First-principles data

r2SCAN gives hexagonal Mg₅InSn₃ [P6₃/mcm] a computed band gap of 0.0 eV. HSE06 predicts that rhombohedral Na₃MnRh₃S₈ [R-3m] has a computed band gap of 1.3 eV. HSE06 gives NiAs-type MoN [P63/mmc] a computed band gap of 0.0 eV. Experiment gives MoN (phase not stated) a band gap of 0 eV (a metal, no gap). HSE06 predicts that tetragonal FrRb₂Ga₉ [I-4m2] has a computed band gap of 0.5 eV. GW (G0W0@r2SCAN) gives tetragonal Ag₂InBSe₄ [I-4] a computed band gap of 1.6 eV. r2SCAN+rVV10 predicts that hexagonal Na₂LiBi [P6₃/mmc] has a computed band gap of 0.5 eV. HSE06 gives RbCrCl3 [C2/c] a computed band gap of 3.2 eV. HSE06 predicts that SrCeScO4 [Cmc21] has a computed band gap of 3.9 eV. r2SCAN gives cubic Hf₆Rh₇Al₁₆ [Fm-3m] a computed band gap of 0.0 eV. HSE06 gives NaPuBr6 [R-3] a computed band gap of 1.4 eV. HSE06 predicts that monoclinic Li₄IrTcO₆ [C2] has a computed band gap of 1.9 eV. r2SCAN predicts that CuMg3O4 [Pm-3m] has a computed band gap of 0.0 eV. HSE06 predicts that orthorhombic Ca₃Br₅Cl [Cmmm] has a computed band gap of 5.8 eV. HSE06 predicts that orthorhombic ThH₂Se [Pmmn] has a computed band gap of 2.1 eV. r2SCAN predicts that Co2Ni5Cu [Immm] has a computed band gap of 0.0 eV. HSE06 gives monoclinic Cs₃Nd₂HoTe₆ [C2/m] (remark: 4f levels left out) a computed band gap of 1.9 eV. r2SCAN+U gives tetragonal Sr₃Fe₂RhO₉ [P4/mmm] a computed band gap of 0.0 eV. HSE06 gives orthorhombic Na₂Ba₄Tc₂O₁₁ [Amm2] a computed band gap of 1.5 eV. r2SCAN predicts that hexagonal Ag₃InGa₃ [P6₃/mmc] has a computed band gap of 0.0 eV. HSE06 gives triclinic MgMn₄O₄F₆ [P1] a computed band gap of 3.5 eV. r2SCAN predicts that Li2CuBrCl2 [Cmc21] has a computed band gap of 2.8 eV. r2SCAN gives orthorhombic Tm₆Ni₂Ga [Immm] (remark: 4f levels left out) a computed band gap of 0.0 eV. HSE06 gives RbHg2MnBr8 [P-1] a computed band gap of 1.2 eV. HSE06 gives Pd(SO4)2 [C2/m] a computed band gap of 2.8 eV.